Calculated properties

scheelite lutetium orthovanadate, strontium substitutional on lutetium, 1/4 substitution by DFT (r2SCAN) → total magnetic moment per cell 1 μ_B, largest on-site spin moment 0.163 μ_B
Nb$_3$WC$_4$ (niobium tungsten carbide) (R-3m, rhombohedral), molybdenum substitutional on tungsten, 1/4 substitution by r2SCAN+SOC → substitution energy E$_{sub}$ -0.29 eV
Ba$_3$Sr$_5$Bi$_8$O$_{20}$ (barium strontium bismuth oxide) (Pm, monoclinic) by DFT (r2SCAN) → ΔE$_f$ -2.14 eV per atom
AuBO$_2$ (C2/c, monoclinic) by BLYP+D3(BJ) (remark: doubtful: it relaxed to a cell whose proportions differ from the given one's by over 8%) → atomic volume 12.8 Å³ per atom
Ag$_7$Cu$_2$ intermetallic (C2/m, monoclinic) by r2SCAN+SOC (remark: doubtful) → DOS near E$_F$ (about ±0.4 eV) 0.250 states/eV per atom
WReS$_4$ (tungsten rhenium sulfide) (P-1, triclinic), sheet, 1 ML by rVV10 → EA 5.75 eV
CaMg$_2$Cu$_4$ intermetallic (I4/mmm, tetragonal), (100) surface plane, slab thickness = 13.1 Å by DFT (r2SCAN) → calculated band gap 0.00 eV
Heusler VRu$_2$Ga, neutral antisite vanadium on the gallium sublattice, relative to the pure elements, supercell of 32 atoms by DFT (r2SCAN) → energy of formation 0.79 eV
Ti$_4$FeZn intermetallic (P4/mmm, tetragonal), (101) surface plane, slab thickness = 11.3 Å by DFT-PBEsol → DOS near E$_F$ (about ±0.2 eV) 0.904 states/eV per atom
Sr$_2$Ir$_2$InSi (strontium iridium indium silicide) (P4mm, tetragonal), neutral antisite iridium on the indium sublattice, relative to the pure elements, supercell of 24 atoms by DFT-PBEsol → energy of formation 1.28 eV
δ-strontium metasilicate, selenium substitutional on oxygen (site 7 of 9), 1/18 substitution by DFT-PBEsol → substitution energy E$_{sub}$ 4.73 eV
KTlO (potassium thallium oxide) (C2/m, monoclinic), (010) surface plane, slab thickness = 5.4 Å by HSEsol → calculated minimum vertical band gap 1.497 eV
IrRhCoAl$_3$ intermetallic (P4mm, tetragonal), silver substitutional on iridium, 1/4 substitution by optPBE-vdW → substitution energy E$_{sub}$ 2.36 eV
Rb$_2$CdF$_2$Cl$_2$, (100) film, around 9 Å in thickness, indices relative to the ordered structure's axes by HSE12s → EA 1.75 eV
α-TeO2 (P41212), Co substituting for Te, 1 in 8 by hybrid DFT (HSE06) → calculated E$_{LUMO}$ − E$_{HOMO}$ 1.205 eV, total magnetic moment per cell 3 μ_B, largest on-site spin moment 2.355 μ_B
CrRu$_3$ intermetallic (P-6m2, hexagonal), molybdenum substitutional on chromium, 1/9 substitution by MACE-MPA-0 (machine-learned potential) → substitution energy E$_{sub}$ -0.12 eV
V3Mn (Fm-3m) by MVS → DOS near E$_F$ (about ±0.2 eV) 1.031 states/eV per atom, average v$_F$ 3.974 10⁵ m/s
GaAl$_3$BAs$_5$ (R3m, rhombohedral), (11-20) surface plane, slab thickness = 3.9 Å by DFT (r2SCAN) → ionisation energy 5.63 eV
Ta4IrRhNi16 (P-1) by DFT-PBEsol → bulk modulus B$_0$ 245 GPa
Ti$_3$Ru$_2$ intermetallic (P4/mmm, tetragonal), (110) surface plane, slab thickness = 8.6 Å by hybrid DFT (HSE06) → calculated band gap 0.00 eV
SrMg6Zn4 (P-6m2) by DFT (r2SCAN) (remark: doubtful) → DOS near E$_F$ (about ±0.4 eV) 0.340 states/eV per atom
LaHg$_2$ intermetallic (P6/mmm, hexagonal), (11-20) surface plane, slab thickness = 5.0 Å by rev-vdW-DF2 (remark: doubtful: it includes the strain energy of another functional's geometry) → surface energy σ 0.89 J m-2
Hf$_2$ZrS$_2$Se$_4$ (C2/m, monoclinic), sheet, thickness of 2 layers by r2SCAN+D3(BJ) (remark: doubtful) → m$_e$* 0.40 mₑ
Nb$_4$Mn$_3$Fe intermetallic (Pmmm, orthorhombic), neutral hydrogen interstitial, periodic cell with 32 atoms by DFT (r2SCAN) → max. displacement of host atoms 0.167 Å